Simulation summary

Aea2 Si$_2$CN$_4$(100)/F$\bar{4}$3m CdS(110) interface | r²SCAN+rVV10 with HSE06 band edges | hole barrier from Si$_2$CN$_4$ into CdS: -0.467 eV | electron barrier from CdS into Si$_2$CN$_4$: 3.19 eV
Fm$\bar{3}$m MgSe(100)/F$\bar{4}$3m InP(110) interface, lattice match 2 | r²SCAN+rVV10 with HSE06 band edges | hole barrier from MgSe into InP: -0.701 eV | electron barrier from InP into MgSe: 0.454 eV
Cmc2$_1$ SrBi$_2$Ta$_2$O$_9$(100)/F$\bar{4}$3m GaAs(100) interface | r²SCAN+rVV10 with HSE06 band edges | hole barrier from SrBi$_2$Ta$_2$O$_9$ into GaAs: -2.55 eV | electron barrier from GaAs into SrBi$_2$Ta$_2$O$_9$: -0.119 eV
Fm$\bar{3}$m TmN(100)/R$\bar{3}$c Al$_2$O$_3$(0001) interface | r²SCAN+rVV10 with HSE06 band edges (remark: 4f levels left out) | hole barrier from TmN into Al$_2$O$_3$: 3.80 eV | electron barrier from Al$_2$O$_3$ into TmN: -3.46 eV
R$\bar{3}$m NaInSe$_2$(10$\bar{1}$4)/Pa$\bar{3}$ PtAs$_2$(110) interface | r²SCAN+rVV10 with HSE06 band edges | hole barrier from NaInSe$_2$ into PtAs$_2$: -0.949 eV | electron barrier from PtAs$_2$ into NaInSe$_2$: 0.117 eV
P$\bar{3}$m1 AgScSe$_2$(0001)/Fd$\bar{3}$m Ge(100) interface, lattice match 2 | r²SCAN+rVV10 with HSE06 band edges | hole barrier from AgScSe$_2$ into Ge: -0.432 eV | electron barrier from Ge into AgScSe$_2$: 0.248 eV
P2$_1$/c La$_2$Si$_2$O$_7$(011)/Pnma NdRhO$_3$(100) interface | r²SCAN+rVV10 with HSE06 band edges (remark: 4f levels left out) | hole barrier from La$_2$Si$_2$O$_7$ into NdRhO$_3$: -0.596 eV | electron barrier from NdRhO$_3$ into La$_2$Si$_2$O$_7$: 4.09 eV
Pnnm CaCl$_2$(100)/P4$_2$/mnm SnO$_2$(110) interface | r²SCAN+rVV10 with HSE06 band edges | hole barrier from CaCl$_2$ into SnO$_2$: 0.0807 eV | electron barrier from SnO$_2$ into CaCl$_2$: 4.27 eV
Fm-3m SrF2(111) on Immm Rb2PtS2(011) | r²SCAN+rVV10 with HSE06 band edges | hole barrier from SrF$_2$ into Rb$_2$PtS$_2$: -5.55 eV | electron barrier from Rb$_2$PtS$_2$ into SrF$_2$: 1.11 eV
P$\bar{3}$m1 HfSe$_2$(0001)/P6$_3$/mmc MoSe$_2$(0001) interface | r²SCAN+rVV10 with HSE06 band edges | hole barrier from HfSe$_2$ into MoSe$_2$: -0.522 eV | electron barrier from MoSe$_2$ into HfSe$_2$: -0.924 eV
C2/m As$_2$Te$_3$(201)/F$\bar{4}$3m AlSb(110) interface | r²SCAN+rVV10 with HSE06 band edges | hole barrier from As$_2$Te$_3$ into AlSb: -0.249 eV | electron barrier from AlSb into As$_2$Te$_3$: -1.14 eV
Pm-3m TlBr(100) on P63/mmc MoSe2(0001) | r²SCAN+rVV10 with HSE06 band edges | hole barrier from TlBr into MoSe$_2$: 0.196 eV | electron barrier from MoSe$_2$ into TlBr: 0.645 eV
C2/m ZnV2O6(201) on Fm-3m HfO2(111) | r²SCAN+rVV10 with HSE06 band edges | hole barrier from ZnV$_2$O$_6$ into HfO$_2$: -0.444 eV | electron barrier from HfO$_2$ into ZnV$_2$O$_6$: -2.29 eV
F$\bar{4}$3m AlP(111)A/Pmn2$_1$ Cu$_2$MgSiSe$_4$(010) interface | r²SCAN+rVV10 with HSE06 band edges | hole barrier from AlP into Cu$_2$MgSiSe$_4$: 0.386 eV | electron barrier from Cu$_2$MgSiSe$_4$ into AlP: 0.534 eV
C2/c Ta$_2$O$_5$(100)/Pbcn MgNb$_2$O$_6$(100) interface | r²SCAN+rVV10 with HSE06 band edges | hole barrier from Ta$_2$O$_5$ into MgNb$_2$O$_6$: -0.128 eV | electron barrier from MgNb$_2$O$_6$ into Ta$_2$O$_5$: -0.624 eV
P6$_3$/mmc TlInS$_2$(0001)/Fm$\bar{3}$m CaF$_2$(111) interface | r²SCAN+rVV10 with HSE06 band edges | hole barrier from TlInS$_2$ into CaF$_2$: 5.50 eV | electron barrier from CaF$_2$ into TlInS$_2$: -3.21 eV
I4/mcm SrS$_2$(100)/Fm$\bar{3}$m SnTe(100) interface, lattice match 2 | r²SCAN+rVV10 with HSE06 band edges | hole barrier from SrS$_2$ into SnTe: -1.16 eV | electron barrier from SnTe into SrS$_2$: 0.959 eV
Pm-3m RbMnF3(100) on C2/m Ga2O3(100) | r²SCAN+rVV10 with HSE06 band edges | hole barrier from RbMnF$_3$ into Ga$_2$O$_3$: 1.13 eV | electron barrier from Ga$_2$O$_3$ into RbMnF$_3$: 2.45 eV
P63/mmc CaIn2P2(0001) on P-421m BaS3(101) | r²SCAN+rVV10 with HSE06 band edges | hole barrier from CaIn$_2$P$_2$ into BaS$_3$: 2.01 eV | electron barrier from BaS$_3$ into CaIn$_2$P$_2$: 0.697 eV
F-43m ThNiSn(110) on Fd-3m Si(110) | r²SCAN+rVV10 with HSE06 band edges | hole barrier from ThNiSn into Si: 0.0734 eV | electron barrier from Si into ThNiSn: -0.810 eV
Pmn2$_1$ Cu$_2$HgSiS$_4$(010)/Fm$\bar{3}$m GeTe(111) interface | r²SCAN+rVV10 with HSE06 band edges | hole barrier from Cu$_2$HgSiS$_4$ into GeTe: -1.29 eV | electron barrier from GeTe into Cu$_2$HgSiS$_4$: 0.0697 eV
Pm$\bar{3}$m Ca$_3$SnO(100)/P4$_2$/nmc HfO$_2$(001) interface | r²SCAN+rVV10 with HSE06 band edges | hole barrier from Ca$_3$SnO into HfO$_2$: 5.80 eV | electron barrier from HfO$_2$ into Ca$_3$SnO: -0.259 eV
Fm-3m MgS(100) on Pnma YCrO3(001) | r²SCAN+rVV10 with HSE06 band edges | hole barrier from MgS into YCrO$_3$: 0.269 eV | electron barrier from YCrO$_3$ into MgS: -0.330 eV
P$\bar{6}$m2 GaSe(0001)/Fm$\bar{3}$m Cs$_2$TeCl$_6$(111) interface | r²SCAN+rVV10 with HSE06 band edges | hole barrier from GaSe into Cs$_2$TeCl$_6$: 1.23 eV | electron barrier from Cs$_2$TeCl$_6$ into GaSe: -0.174 eV